DFT results

Compound, Space group, Method, Result
CuZrHf, #123, r2SCAN meta-GGA, formation energy -0.14 eV per atom
CrB6H16, #2, r²SCAN+rVV10, avg. Bader charge (Cr) 1.30 e; avg. Bader charge (B) 1.38 e; avg. Bader charge (H) -0.60 e
V14MoRu, P4/mmm, r2SCAN meta-GGA, shortest V–V distance 2.58 Å; minimum V–Ru interatomic distance 2.59 Å; minimum V–Mo interatomic distance 2.60 Å
Sn3GaAg12, #123, r2SCAN meta-GGA, 5s orbital population per Sn atom (occupied states) 1.7; centroid of the occupied Sn 5s PDOS (E_F = 0) -7.43 eV; 5p orbital population per Sn atom (occupied states) 3.1; centroid of the occupied Sn 5p PDOS (E_F = 0) -3.34 eV